Formula & Symmetry & System & Functional & Remark & Result \\
\hline
trigonal Al3B3P4As2 & P3m1 & neutral V_As defect (4-fold site), periodic cell with 48 atoms & r2SCAN meta-GGA & - & average displacement of first-nearest-neighbor atoms away from the defect site -0.156 Å; largest displacement magnitude among host-lattice atoms 0.310 Å \\
cubic Zn2Ti3O & P4132 & (0 0 1) surface plane, slab thickness = 6.7 Å & r2SCAN meta-GGA & - & calculated band-gap energy 0.00 eV \\
CaScNi2Al4 & Amm2 & Cd substituting for Ca, 1 in 4 & HLE17 & - & average DOS within approximately ±0.4 eV of the Fermi level 0.507 states/eV per atom \\
NiB & Cmcm & Sn substituting for Ni, 1 in 12 & MS-B86bl & doubtful: it includes the strain energy of another functional's geometry & substitution energy 5.10 eV \\
Ir4RhAl5 & P4/mmm & (110) surface, 4.2 Å film & r2SCAN meta-GGA & - & E_surf 2.34 J m-2 \\
orthorhombic SnZrSe4 & Imm2 & - & DFT-LDA & - & average volume per atom 23.2 Å³/atom \\
Zr4Sn4Fe2CoNi & P4 & - & PET-OMat-S (machine-learned potential) & - & enthalpy of formation -0.39 eV per atom \\
tetragonal Mo3B2 & P4/mbm & Ge_Mo defect (6-fold site), with 16.7% germanium & WC & - & average DOS within approximately ±0.4 eV of the Fermi level 0.487 states/eV per atom \\
monoclinic Al2CuPt2Ti & P2/m & Fe_Pt defect (12-fold site), 1/12 substitution & SOGGA & doubtful & net spin magnetization integrated over the cell 2.412 Bohr magnetons \\
trigonal GaInScN3 & P3m1 & - & HISS & - & calculated widest band gap in the vicinity of the Fermi level 2.766 eV; calculated energy of the lowest unoccupied state relative to the highest occupied state 2.766 eV \\
BaPdSn & P213 & (001) surface, 10.6 Å film & AM05 & doubtful: it includes the strain energy of another functional's geometry & E_surf 0.78 J m-2 \\
Cd3Zn3S4Se2 & C2 & (100) surface, 6.0 Å film & EV93 & - & ionisation energy 5.55 eV \\
tetragonal Sn6MgCa & P4/mmm & - & r2SCAN meta-GGA & - & average DOS within approximately ±0.4 eV of the Fermi level 0.425 states/eV per atom \\
Ca4Ag2Ga & R-3m & - & DFT (PBEsol) & - & enthalpy of formation -0.28 eV per atom \\
NiBiSe & P213 & (001) surface, 12.3 Å film & r2SCAN meta-GGA & - & WF 4.44 eV \\
rhombohedral In3Se4 & R-3m & Sr_In defect (3-fold site), 1/12 substitution & r²SCAN+D3(BJ) & doubtful & average DOS within approximately ±0.4 eV of the Fermi level 0.176 states/eV per atom \\